[r2SCAN] a-InGaZnO4, O atom (bonded to 1 Ga and 2 Zn at 1.87 to 1.91 Å), pristine, quenched model 2 (remark: such values missed their lab check; a learned potential made the glass): C_Q (e²qQ/h) of ¹⁷O = 4.85 MHz, quadrupolar asymmetry parameter η_Q = 0.23